Within HSE06, Cu<sub>Zn</sub> in wurtzite ZnO (charge +1, spin 1, about C1 symmetry, nucleus: Zn with 4 O at 1.95 to 2.04 Å, 3.21 Å from the atom with the most spin) (remark: the isotropic part lacks core polarization) is found to have a ⁶⁷Zn A-tensor principal value closest to zero of -2.39 MHz, a ⁶⁷Zn principal hyperfine coupling constant (intermediate in magnitude) of -3.46 MHz and a zinc-67 hyperfine interaction along the principal axis of strongest coupling of -4.47 MHz.
electron-impact ion-pair formation from gas-phase CoO(OH)<sub>2</sub> yielding CoO(OH)⁺ and OH⁻ was studied in PBE0-D3(BJ)//ωB97X-D3(BJ) (remark: not checked against measurements; a ground state's spin is unsure), where its 0 K thermochemical threshold energy equals 10.90 eV.
Within r2SCAN, Zn<sub>Mg</sub> in MgO in Fm-3m (uncharged) is found to have an onsite force constant Φ<sub>ii</sub> of the zinc atom along any direction of 10.1 eV/Å².
Within r2SCAN, Au3Cd in Pm-3m is found to have a lattice constant a of 4.162 Å.
Within RPBE//rev-vdW-DF2, the reaction Rh(MeCp)* + O* → Rh* + cyclo[C(CH3)(O)CHCHCHCH]* on Rh(211) (remark: this method puts whole depositions too far uphill) is found to have a reaction energy for separately adsorbed reactants and products of 1.22 eV.
the reaction Al(N(CH3)2)* + H* → Al* + HN(CH3)2* on Al-terminated Al3Ti(110) was studied in harmonic transition-state theory on r2SCAN+rVV10//rev-vdW-DF2 (remark: the same calculation in rev-vdW-DF2 missed its lab check on barriers; the saddle is only one stage's, and another may be higher; a lower minimum lies just before the saddle; DFT didn't follow the whole path), where its lg(k<sub>f</sub>/s⁻¹) at 200 °C, site-normalised, unit coverages equals 0.9, its lg(k<sub>f</sub>/s⁻¹) at 300 °C, site-normalised, unit coverages equals 3.2 and its lg(k<sub>f</sub>/s⁻¹) at 400 °C, site-normalised, unit coverages equals 4.9.
Within B2GP-PLYP-D3(BJ)//ωB97X-D3(BJ), the gas-phase dissociative electron attachment e⁻ + Nb(NtBu)Br → NbBr⁻ + NtBu (remark: not checked against measurements; a ground state's spin is unsure) is found to have a 0 K thermochemical threshold energy of 4.76 eV.
the gas-phase dissociation Ru(Me-amd)⁺ → Ru⁺ + Me-amd (Me-amd: N,N'-dimethylacetamidinato) was studied in ωB97M-V//ωB97X-D3(BJ) (remark: not checked against measurements; an atom's spin-orbit lowering may be too small), where its E<sub>diss</sub> at 0 K equals 4.10 eV.
Within r2SCAN, an O atom (bonded to 1 In, 1 Ga and 2 Zn; 3.11 Å from the defect) at an O vacancy (charge 0; the missing O was bonded to 3 In; nearest metals In at 1.7 Å, In at 1.9 Å, In at 2.0 Å, Zn at 3.1 Å and Zn at 3.4 Å) in a-InGaZnO<sub>4</sub> (low density, 4.75 g/cc) (remark: not checked against measurements; a learned potential made the glass; with the core hole its sign may differ) is found to have an initial-state O 1s binding energy relative to the average for oxygen in the defect-free film of 0.62 eV and an initial-state contribution to the O 1s binding energy shift, referenced to the same atom with no defect present of 0.17 eV.
Within r2SCAN with HSE06 band edges, Sr on Zr's site in ZrO2 in Pca21 (with the pure elements as reservoirs) (remark: not checked against measurements) is found to have a formation energy with the Fermi level at midgap of 4.15 eV and a favored charge state for the Fermi level at the gap center of -2 e.
Within ωB97M-V//PBE0-D3(BJ), gaseous CBr3 is found to have an electronic ground-state spin multiplicity of 2.
Within LAK on r2SCAN geometries, an In atom (bonded to 4 O; to 5 O without the defect; 3.60 Å from the defect) at an O vacancy holding two H (charge +2; as one H on metal and a hydroxyl; the missing O was bonded to 2 Ga and 1 Zn; nearest metals Ga at 1.7 Å, Zn at 1.9 Å, Ga at 2.5 Å, Ga at 3.1 Å and In at 3.5 Å) in amorphous oxide with a metal composition of In:Ga:Zn = 1:3:2 (remark: such values missed their lab check, which had only other elements; a learned potential made the glass) is found to have a quadrupole coupling constant C_Q of ¹¹⁵In of 316 MHz.